{"compound": "rubidium chromium telluride (Rb₃CrTe₄)", "space_group": "I-43m", "system": "biaxially strained by -0.5% in the (001) plane", "method": "HSE12s", "calculated band gap [eV]": 0.00}